Calculated properties

Formula; Symmetry; Case; Functional; Remark; Result
amorphous In-Ga-O with In:Ga = 3:1; -; O atom (neighbours In at 2.07 Å (which has 5 O), In at 2.13 Å (6 O), In at 2.14 Å (5 O)), defect-free, quenched sample 8, 1 eV broadening, energy scale calibrated to ZnO's measured peak; r2SCAN with a full core hole; "such values missed their lab check; a learned potential made the glass"; "onset of the O K-edge absorption (where the cross-section reaches 0.25 Mb) 531.38 eV; centroid of the O K-edge absorption (over 528 to 548 eV) 538.42 eV; peak energy of the O K-edge absorption (1st of 4 peaks) 533.3 eV; peak energy of the O K-edge absorption (2nd of 4 peaks) 536.5 eV; peak energy of the O K-edge absorption (3rd of 4 peaks) 541.0 eV; peak energy of the O K-edge absorption (4th of 4 peaks) 544.3 eV"
cubic Y2O3; Ia-3; Al-vacancy pair (Al_Y–V_O), charge -1, spin 1/2, on the Y site with 6 O at a mean 2.28 Å, about C1 symmetry, nucleus: Al with 2 O at 1.80 to 1.81 Å, part of the defect, 3.31 Å from the atom with the most spin; HSE06 hybrid DFT; the isotropic part lacks core polarization; "principal ²⁷Al hyperfine value (smallest in size) -83.6 MHz; principal ²⁷Al hyperfine value (middle in size) -124 MHz; principal ²⁷Al hyperfine value (largest in size) -143 MHz"
hydroxylated β-Ga2O3(010), with 5.8 terminal OH and 5.8 bridging OH per nm²; -; "O atom (in CHO2; bonded to C, and to Ga of the surface; one of 2 alike) of the adsorbed product of the step OH* + HCOOH → O2CH* + H2O, coverage 0.73 per nm²"; PBEsol ΔSCF on r2SCAN+rVV10 geometries; "not checked against measurements; the product may have lower forms"; core-level O 1s binding-energy shift (relative to O bonded to C in gaseous HCOOH) -1.65 eV
bare, unpassivated amorphous Al2O3; -; "C atom (in C2H5; bonded to 3 H and C) of reacted ZnEt2 (split into C2H5Zn (on O) and C2H5 (on Al)), coverage 0.90 per nm²"; HSE06 ΔSCF on r2SCAN+rVV10 geometries; "not checked against measurements; one small patch, and a learned potential made the glass; other products may be lower"; core-level C 1s binding-energy shift (relative to C bonded to 3 H and C in gaseous ZnEt2) -0.25 eV
amorphous In-Zn-O with In:Zn = 5:1; -; In atom (bonded to 6 O at 2.03 to 2.48 Å), defect-free, quenched sample 5; r2SCAN meta-GGA; "such values missed their lab check, which had only other elements; a learned potential made the glass"; "quadrupole coupling C_Q of ¹¹⁵In -332 MHz; field-gradient asymmetry η 0.71"
amorphous In-Ga-Zn oxide (In:Ga:Zn = 3:1:2); -; "O atom (bonded to 1 Ga and 2 Zn; 2.83 Å from the defect) at interstitial H (charge +1; as a hydroxyl; nearest metals Zn at 2.4 Å, In at 2.5 Å, Zn at 2.7 Å, In at 2.8 Å and Ga at 2.8 Å)"; LAK on r2SCAN geometries; "such values missed their lab check; a learned potential made the glass"; quadrupole coupling C_Q of ¹⁷O 4.23 MHz
RhSi; Pnma; Mn in solid solution, rich limits set by the pure elements or spontaneous vacancies, ignoring other compounds; r2SCAN meta-GGA; not checked against measurements; "equilibrium activation energy of diffusion as an interstitial, from its most stable site (Rh-rich) 2.97 eV; equilibrium activation energy of diffusion as an interstitial, from its most stable site (Si-rich) 3.78 eV"
a free-standing (111) film of 6 cation layers cut from polar orthorhombic (Pca21) HfO2; -; polar axis c, with 1 × (OH⁻ added on the positive face and H⁺ added on the negative face), doped with 1 Ti for Hf per 45 Å² cell, dopants in the middle layers; LDA on r2SCAN+rVV10 geometries; not checked against measurements; solution energy (taking up rutile TiO2 and giving off monoclinic HfO2) 0.365 eV per Ti
Ti; P63/mmc; Pt on Ti's site at the top of the slip by 1/3[-12-10] on (10-10); r2SCAN meta-GGA; this method probably overstates the magnetism; "magnetic moment of Pt (on the site nearest the fault plane) 0.04 μB; magnetic moment of Pt (far from the fault) 0.00 μB"
gas-phase ligand exchange Ta((CH3)3CN)(N(CH3)2)3 + Al(CH3)3 → Ta((CH3)3CN)(N(CH3)2)2(CH3) + Al(N(CH3)2)(CH3)2; -; -; transition-state theory with Eckart tunneling on PBE0-D3(BJ)//ωB97X-D3(BJ); "not checked against measurements; overstated, as the saddle lies below the reactants; the pair may be trapped as a complex"; "log10 of the rate constant in cm³ molecule⁻¹ s⁻¹ (100 °C, high-pressure limit) -15.3; log10 of the rate constant in cm³ molecule⁻¹ s⁻¹ (200 °C, high-pressure limit) -15.7; log10 of the rate constant in cm³ molecule⁻¹ s⁻¹ (300 °C, high-pressure limit) -15.9; log10 of the rate constant in cm³ molecule⁻¹ s⁻¹ (400 °C, high-pressure limit) -16.0"
hexagonal La2O3; P-3m1; Al on La's site next to Y on La's site, charge 0, atom: Al with 4 O at 1.79 to 1.81 Å and 1 Y at 3.22 Å, part of the defect; PBEsol ΔSCF on r2SCAN geometries; such values missed their lab check, which had only other elements; core-level Al 2p binding-energy shift (relative to Al on La's site at charge 0) -0.01 eV
one extra Ag atom in phosphosilicate glass whose P:Si atomic ratio is 1:8; -; charge +2, mean over cells' lowest sites; r2SCAN meta-GGA; "this method missed its lab check; the glass is a bond-switching model; charge or spin leaves the guest in some cells"; distance from Ag to its nearest atom 2.11 Å
Ti(CH3CH(CH2)O)* → Ti* + CH3CH(CH2)O* over the Si/Ti-terminated Ti5Si3 (0001) surface; -; -; r2SCAN+rVV10//rev-vdW-DF2; "this method puts whole depositions too far uphill; run without spin, with rev-vdW-DF2's change with spin added; the program warned about an electronic state"; reaction energy (each species adsorbed separately) 0.46 eV
amorphous HfO2 with a surface fluorine density of 6.7 nm⁻²; -; F atom (bonded to Si) of intact adsorbed SiF4, coverage 0.84 per nm²; r2SCAN+rVV10; "one small patch, and a learned potential made the glass; the surface is metastable, as it has a lower form; a bond of the surface opens"; "bond length F-Si 1.58 Å; height above the adsorbate-free surface's top heavy atom 0.1 Å"
beta-Si3N4; P63/m; Mg on Si's site next to Ti on Si's site, net spin 0 μB at charge -2 and 1 μB at charge -3; HISS; "the pair isn't bound at some charges; such values missed their lab check"; emission width at 0 K (hole capture at charge -3) 0.63 eV
Al(dmap)(CH3)2 adsorbed on Al/Cu-terminated η2-CuAl(001) (axes b < c < a); -; dmap: 1-dimethylamino-2-propoxide; RPBE//rev-vdW-DF2; the same calculation in rev-vdW-DF2 missed its lab check; "adsorption energy (negative if bound) -0.21 eV; formation energy (against Al(s), CH4(g), H2O(g), NH3(g) and H2(g)) 5.60 eV"
TiN(111) with a mixed O/OH termination (O:OH = 2:1) filling all sites of the next N layer; -; "Si atom (in Cl5Si2; bonded to 2 Cl and Si, and to O of the surface) of the adsorbed product of the step O-H* + Si2Cl6 → O-Si(SiCl3)Cl2* + HCl (SiCl3 = trichlorosilyl), coverage 1.08 per nm²"; PBEsol ΔSCF on r2SCAN+rVV10 geometries; "its lab check passed, but had no case like this; an idealized termination; the product may have lower forms"; core-level Si 2p3/2 binding energy (from the Fermi level, calibrated to one measured line) 102.78 eV
amorphous indium gallium zinc oxide with an atomic ratio of In:Ga:Zn = 5:1:6; -; "O atom (bonded to 1 In, 1 Ga and 1 Zn; to 1 In, 1 Ga and 2 Zn without the defect; 3.62 Å from the defect) at interstitial H (charge +1; as a hydroxyl; nearest metals Zn at 2.4 Å, Zn at 2.4 Å, In at 2.6 Å, Ga at 2.7 Å and In at 2.9 Å)"; HSE06 on r2SCAN geometries; "such values missed their lab check; a learned potential made the glass; the sign means little, as η is near 1"; quadrupole coupling C_Q of ¹⁷O 3.60 MHz
reaction Ru(C6H6)(chd)* + O* → Ru(cyclo[CH2CHCHCHCHCH])(C6H6)* + OH* on Ru(10-15) precovered with 5.9 O per nm²; -; 1.69 nm² cell, chd: 1,3-cyclohexadiene; optB88-vdW//rev-vdW-DF2; "the same calculation in rev-vdW-DF2 missed its lab check on clean surfaces' barriers; the layer rearranges into a higher form than its reference, and a lower one may exist; an adsorbate's ring lies on the surface, and has nearly left its metal; the barrier may be far too high, as the path may not begin at the reactant's lowest pose; the search may have missed a lower arrangement of the layer"; activation barrier from the separately adsorbed reactants 1.73 eV
amorphous indium gallium zinc oxide with an atomic ratio of In:Ga:Zn = 2:1:2; -; "O atom (bonded to 3 In; 3.06 Å from the defect) at interstitial H (charge -1; as a hydroxyl; nearest metals Zn at 2.6 Å, In at 2.6 Å, In at 2.9 Å, In at 2.9 Å and In at 3.0 Å)"; LAK on r2SCAN geometries; "such values missed their lab check; a learned potential made the glass; it may ionize in a larger cell; metals trap two of the electrons, and in HSE06 such forms are almost never as stable as charge +1"; quadrupole coupling C_Q of ¹⁷O 5.04 MHz
amorphous Al2O3 film on amorphous InGaZnO4; -; "O vacancy with added S (charge +2; 5.6 Å into the amorphous Al2O3 from the interface; nearest its centre are S at 0.0 Å, O at 1.6 Å and Al at 2.3 Å) in a stack"; PBEsol on HSE06 geometries; "atoms' shifts narrowly missed their lab check; one small model of the interface; includes a wider rearrangement of the stack"; "initial-state Al 2p binding-energy shift caused by the defect (one atom 3.1 Å from the defect's centre) 0.63 eV; initial-state O 1s binding-energy shift caused by the defect (mean over 2 atoms 3.2 Å from the defect's centre, the lower in value of 2 sorts there) 0.57 eV; initial-state O 1s binding-energy shift caused by the defect (one atom 3.2 Å from the defect's centre, the higher in value of 2 sorts there) 1.01 eV; initial-state Al 2p binding-energy shift caused by the defect (one atom 3.2 Å from the defect's centre, the lower in value of 2 sorts there) 0.61 eV; initial-state Al 2p binding-energy shift caused by the defect (one atom 3.2 Å from the defect's centre, the higher in value of 2 sorts there) 0.67 eV; initial-state O 1s binding-energy shift caused by the defect (one atom 3.3 Å from the defect's centre, the 3rd highest in value of 3 sorts there) 0.50 eV"
thermal ALD of Cu on Cu(111) from Cu(P(CH3)3)Cp, then CH3CH(CH3)OH; -; doses: 10 Pa for 2 s then 100 Pa for 10 s, with 5 s purges; a mean-field microkinetic model on rev-vdW-DF2 (worse than guessing on published processes); "this model missed its lab check; the precursor already loosens a ligand as it lands; the model has no sink for the precursor's carbon, so any that stays limits growth; no growth of Cu, with solid C favoured; that may be false, as this functional puts deposition too far uphill; not yet steady"; net Cu growth per cycle (400 °C) 0.034 atoms/nm²
perovskite (SrTiO3)_8 containing 4 substitutional Ba at Sr positions; -; one quasi-random cell, (110) film at -2% biaxial strain, space group Ama2; DFT (PBEsol); "not checked against measurements; for one orientation of the dopants"; "lowest zone-center optical phonon (40-atom cell, no LO-TO splitting) 92 cm-1; highest zone-center optical phonon (40-atom cell, no LO-TO splitting) 826 cm-1"
reactant complex of the gas-phase ligand exchange Rh(Me-amd)(CO)2 + SiH2Cl2 → RhCl(CO)2 + SiH2ClN(C(CH3)(NCH3))(CH3); -; "singlet; Me-amd: N,N'-dimethylacetamidinate"; PBE0-D3(BJ)//ωB97X-D3(BJ); not checked against measurements; enthalpy at 298 K relative to the separated reactants -26.8 kJ/mol
4H-SiC; -; pair made of vanadium on the Si site and an interstitial H atom, on the quasi-cubic site of Si, net spin 1 μB at charge -1 and 2 μB at charge -2; r2SCAN meta-GGA; such barriers missed their lab check, and real ones can be far lower; "classical capture barrier from the configuration-coordinate curves (electron capture at charge -1) 0.00 eV; Marcus capture barrier (electron capture at charge -1) 0.00 eV"
amorphous Ga-Zn-O with Ga:Zn = 2:1; -; Ga atom (bonded to 5 O at 1.85 to 2.24 Å), defect-free, quenched sample 6; r2SCAN meta-GGA; "such values missed their lab check; a learned potential made the glass"; "quadrupole coupling C_Q of ⁷¹Ga -14.7 MHz; field-gradient asymmetry η 0.48"
interstitial H near the β-Ga2O3(010)/a-SiO2 interface; -; 3.4 Å into the amorphous SiO2 from interface 1, bonded to 1 O at charge +1, bonded to 1 Si at charge -1; TASK; "one site in one model; a metastable level in HSE06; its depth differs with its charge; the same calculation in HSE06 missed its lab check"; transition level above valence band of β-Ga2O3 (0/-1) 2.22 eV
low-density amorphous InGaZnO4 (4.75 g/cm³); -; "O atom (neighbours Zn at 2.01 Å (which has 4 O), Ga at 2.02 Å (3 O), In at 2.21 Å (5 O), In at 2.21 Å (4 O); 2.51 Å from the defect) at an O vacancy (charge 0; the missing O was bonded to 2 In and 1 Ga; nearest metals Ga at 1.4 Å, In at 1.7 Å, In at 2.3 Å, Ga at 3.3 Å and Zn at 3.8 Å), 1 eV broadening, energy scale calibrated to ZnO's measured peak"; r2SCAN with half a core hole; "such values missed their lab check; a learned potential made the glass"; "onset of the O K-edge absorption (where the cross-section reaches 0.25 Mb) 530.99 eV; centroid of the O K-edge absorption (over 528 to 548 eV) 538.36 eV; peak energy of the O K-edge absorption (1st of 2 peaks) 536.8 eV; peak energy of the O K-edge absorption (2nd of 2 peaks) 543.5 eV"
cassiterite (SnO2); -; N-Zn pair (N_O–Zn_Sn), charge +2, spin 1/2, about C1 symmetry, nucleus: Sn with 6 O at 1.99 to 2.26 Å, 3.17 Å from the atom with the most spin; PBEsol on HSE06 geometries; the isotropic part lacks core polarization; "isotropic ¹¹⁹Sn hyperfine coupling a -344 MHz; axial ¹¹⁹Sn hyperfine coupling b (A∥ = a + 2b) -19.2 MHz"
isolated Ir adatom on an (210)-oriented fcc Ir surface; -; ideal cut; RPBE; "not checked against measurements; this ideal face wouldn't be stable in equilibrium"; formation energy (against the bulk) -0.21 eV
monoclinic ZrO2; P21/c; La on Zr's site next to Si on Zr's site, charge 0, spin 1/2, about C1 symmetry, nucleus: Zr with 7 O at 2.03 to 2.24 Å, 2.22 Å from the atom with the most spin; HSE06 hybrid DFT; "a lower, rearranged state exists; the isotropic part is numerically unsure by about 3 MHz; the isotropic part lacks core polarization"; "principal ⁹¹Zr hyperfine value (smallest in size) 7.24 MHz; principal ⁹¹Zr hyperfine value (middle in size) 7.53 MHz; principal ⁹¹Zr hyperfine value (largest in size) 8.90 MHz"
transition state in the aqueous cleavage of the Ge-Ge bond of Ge(GeH3)2(OH)-GeH3 (a cluster model of germanium) by acid hydrolysis with H3O⁺; -; "3 further explicit waters, etchant at 1 mol/L, direct path with no adduct; at this point: Ge-O forms, Ge-Ge breaks and H transfer"; B3LYP-D4/C-PCM; -; "Ge-Ge distance (bond to the leaving group) 3.622 Å; magnitude of the imaginary frequency 45 cm-1; Ge-O distance (forming bond) 1.900 Å; angle between the forming bond and the bond to the leaving group 156 degrees"